First-principles data

formula  space group  system  functional  surface energy per unit area [J m⁻²]
SeTeU(1 1 0)  Pnma, No. 62  3.7 Å thick film  DFT (PBEsol)  0.59